Compound  Space group  System  Theory  Remark  Result
trigonal Cu5In3Ni4  P3m1, No. 156  -  MACE-MPA-0 (machine-learned potential)  -  elastic tensor component C11 204.9 GPa; elastic tensor component C12 104.7 GPa; elastic tensor component C13 78.65 GPa; elastic tensor component C33 229.7 GPa; elastic tensor component C44 24.66 GPa
CdMg4S3Te2  Imm2  -  PET-OMAD-S (machine-learned potential)  without LO-TO splitting  highest phonon wavenumber at q = 0 (without LO–TO splitting) 337 cm⁻¹
Cd2InVAs4  I-4  -  PET-OMat-S (machine-learned potential)  -  polycrystalline shear modulus in the Voigt-Reuss-Hill approximation 11.99 GPa; Hill-averaged Young's modulus 33.32 GPa; elastic tensor component C11 64.41 GPa; elastic tensor component C12 48.41 GPa; elastic tensor component C13 42.69 GPa; elastic tensor component C33 59.26 GPa
orthorhombic In5Ti3  Cmmm, No. 65  -  DFT (PBEsol)  -  density of electronic states g(E) within roughly 0.2 eV on either side of the Fermi level 0.653 states/eV per atom; polycrystalline shear modulus in the Voigt-Reuss-Hill approximation 51.63 GPa; Hill-averaged Young's modulus 131.2 GPa; VRH Poisson's ratio 0.271; longitudinal wave speed cL in a polycrystal 4.627 km s⁻¹; transverse wave speed cT in a polycrystalline solid 2.593 km s⁻¹
cubic FeGaRu2  Fm-3m, No. 225  at 6 GPa  v2-sregTM  -  magnetic moment per atom 0.79 Bohr magnetons per atom
Mg6Pt2Ag  P-3m1  -  optB86b-vdW  -  density of electronic states g(E) within roughly 0.2 eV on either side of the Fermi level 0.355 states/eV per atom
trigonal MgSe2Te4Zn5  P3m1, No. 156  -1.2% biaxial strain in the (0001) plane  PET-OMat-S (machine-learned potential)  -  strain energy Es 2.280 meV atom⁻¹; mean in-plane normal stress in the tension-positive convention -1.088 GPa
Cd2SnGeP4  Ama2  on the lattice of Cd2SnGeAs4  r2SCAN meta-GGA  -  density of electronic states g(E) within roughly 0.4 eV on either side of the Fermi level 0.184 states/eV per atom